At the LDA level, cation–anion co-doped tetragonal ZrO$_{2}$ (P42/nmc) with Al on 3.12% of cation sites and F on 1.56% of anion sites (stress-free, one quasi-random Zr31AlO63F cell) (remark: the same calculation in r2SCAN+rVV10 missed its lab check) shows a mean static permittivity (at fixed strain) of 37.5, a lowest principal static permittivity (at fixed strain) of 21.5, a middle principal static permittivity (at fixed strain) of 44.9 and a highest principal static permittivity (at fixed strain) of 46.0.
According to scalar-relativistic ωB97M-V, an isolated pair of neutral Sr and Tc atoms (lowest electronic state found, classical scattering by the repulsive part of the potential, by centre-of-mass energy) (remark: not checked against measurements) has a momentum-transfer cross section (at 100 eV) of 4.68 Å², a momentum-transfer cross section (at 300 eV) of 3.04 Å², a momentum-transfer cross section (at 1000 eV) of 1.69 Å² and a momentum-transfer cross section (at 3000 eV) of 0.876 Å².
At the DD-RSH-CAM level, Sc on Mg's site in MgZnO2 (Pmc21) (an ordered alloy) shows a distance from the Sc atom to its nearest neighbour, O (charge +1) of 1.98 Å and a displacement of the Sc atom from the lattice site (charge +1) of 0.04 Å.
At the transition-state theory on r2SCAN+rVV10 level, a single Mo adatom at a close-packed step, with Si in every second site of its edge, of Mo(110) (remark: this method missed its lab check on barriers; the adatom is metastable, as it's lower once it enters or rearranges the surface; the slab's magnetism may be an artefact; the added element's arrangement is assumed; the prefactor is assumed, and may be tenfold off) shows a rate per path of descending the step by exchange (25 °C) of 1.2 s⁻¹, a rate per path of descending the step by exchange (100 °C) of 350 s⁻¹, a rate per path of descending the step by exchange (250 °C) of 220000 s⁻¹ and a rate per path of descending the step by exchange (400 °C) of 7.7e+06 s⁻¹.